Computed values

CdHg₄Te₅ (space group I4̄m2) | Stillinger-Weber (force field) | atomic volume: 33.8 A^3/atom